## C12H13BrO3 (P21)
r²SCAN+rVV10 results
number of 4p electrons per bromine atom in filled states: 5.0
bromine 4p band centre (filled states only, valence band top at zero): -2.11 eV